Calculated properties

- RuCo2Ni2Al5 [Amm2], (010) surface, 8.0 Å film: r²SCAN calculated band gap Eg 0.0 eV
- In3Ga3S2Te4 [Cm]: MS-PBEl calculated band gap Eg 1.1 eV
- rhombohedral InLaNi2 [#166], (10-10) slab, 7.7 Å film: BLYP calculated band gap Eg 0.0 eV
- orthorhombic SeSnTe [#62]: HSE calculated band gap Eg 0.0 eV
- trigonal CrH6MgRb2 [#164]: r²SCANh calculated band gap Eg 1.6 eV
- Rh3Ga [Pmmn], (100) surface, 4.4 Å film: SOGGA calculated band gap Eg 0.0 eV
- monoclinic Cu2HfSe4Tl2 [#12], (0 1 0) slab, 7.7 Å film: r²SCAN calculated band gap Eg 1.2 eV
- orthorhombic Cu2S3Sn [#43], (0 1 0) slab, 17.1 Å film: r²SCAN calculated band gap Eg 0.2 eV
- alpha-N3Rb [#140]: evGW0@r²SCAN calculated band gap Eg 7.2 eV
- trigonal AsBeHSr [#156], (11-20) slab, 9.9 Å film: GGA-PBEsol calculated band gap Eg 1.1 eV
- tetragonal MgRh2W [#123], (1 1 0) slab, 6.1 Å film: HISS calculated band gap Eg 0.0 eV
- orthorhombic AgAlSTe [#24]: DSH calculated band gap Eg 2.2 eV